Calculated properties

zinc-blende BeSe [F-43m]; AFQMC on the volume (against r²SCAN+rVV10); relative change in cell volume on going from DFT to auxiliary-field QMC: -0.6 %